Q: What does ωB97X-D3(BJ) give for the gas-phase silylation W((CH3)3CN)2(N(CH3)2)2 + SiH4 → W((CH3)3CN)2(N(CH3)2)(SiH3) + HN(CH3)2?
A: The W–Si internuclear separation for the new bond in the first-listed product is 2.54 Å, the Mayer bond order (MBO) of the newly formed W–Si bond in the first product is 1.00, the q_W (Hirshfeld, product 1) is 0.50 e, the interatomic distance R(H-N) of the newly created bond in the second product is 1.01 Å and the Mayer bond order (MBO) of the newly formed H–N bond in the second product is 0.98.